First-principles data

Crystal; System; Theory; Remark; Result
the reaction Si2H6* → SiH3SiH2* + H* on Si-terminated Mo3Si(110) precovered with 7.4 Br per nm²; 1.35 nm² cell; harmonic transition-state theory on r²SCAN+rVV10//rev-vdW-DF2; "the same calculation in rev-vdW-DF2 missed its lab check on clean surfaces' barriers; the layer rearranges into a higher form than its reference, and a lower one may exist; an adsorbed state may be short-lived"; log10 kb (s⁻¹ per site, unit coverages) at 300 °C 6.6
AlN(101̄0) (clean surface); "C atom (in C4H10AlO; bonded to 3 H and C; one of 2 alike) of reacted AlMe2(OiPr) (split into C4H10AlO (on Al and N) and CH3 (on Al)), θ = 0.59 nm⁻²"; r²SCAN ΔSCF on r²SCAN+rVV10 geometries; "its lab check passed, but had no case like this; other products may be lower"; C 1s core ionization energy (relative to the vacuum level of the surface with no adsorbate, calibrated using one experimental peak) 289.77 eV
α-cristobalite SiO2(101) with 4.9 single silanols per nm²; "band of the bend of OH bonded to Si (mixed with the Si-O stretch of OH bonded to Si; motion of the slab's own bonds; the 3rd highest in wavenumber of 3 such; one mode per cell) at the reacting site after the step O-Ru(C5H5)(CO)2* + H2O → O-Ru(OH)(CO)2* + CpH (earlier: RuCpEt(CO)2 binds at O-H and loses Et as C2H6), 1.6 nm² cell"; r²SCAN+rVV10; "not checked against measurements; the product may have lower forms"; infrared band strength per cell for out-of-plane polarisation 2.5 km/mol
gallium zinc oxide (amorphous, 2 Ga per 1 Zn); "O atom (bonded to 2 Ga and 1 Zn; 3.03 Å from the defect) at interstitial H (charge +1; as a hydroxyl; nearest metals Ga at 2.3 Å, Zn at 2.4 Å, Ga at 2.5 Å, Ga at 2.5 Å and Zn at 2.6 Å)"; LAK on r²SCAN geometries; "such values missed their lab check; a learned potential made the glass"; ¹⁷O quadrupole coupling constant (C_Q) 5.07 MHz